Simulation summary

a-InGaZnO4 model prepared by cooling at 270 K/ps, O atom (bonded to 2 Ga and 2 Zn; 2.94 Å from the defect) at interstitial H (charge -1; as a hydroxyl; nearest metals Ga at 2.3 Å, Ga at 2.3 Å, Zn at 2.4 Å, Zn at 2.5 Å and In at 3.2 Å) by DFT-r2SCAN (remark: not checked against measurements; a learned potential made the glass; metals trap two of the electrons, and in HSE06 such forms are almost never as stable as charge +1; includes a lasting rearrangement of the glass; without the cell's charged background, about 0.2 eV higher per unit of positive charge; with the core hole its sign may differ) -> initial-state O 1s binding-energy shift (relative to its element's mean in the defect-free film) 0.30 eV, initial-state O 1s binding-energy shift (relative to the same atom without the defect) 0.45 eV